{"formula": "K1 Na1 Rb1 Se4 Ta1", "sg": "I4̄, No. 82", "xc": "HSE06 hybrid DFT", "remark": "doubtful: it includes the strain energy of another functional's geometry", "RbNa₂TaSe₄–RbK₂TaSe₄ mixing energy (I4̄2m endmembers as reference) [meV/atom]": -2.939}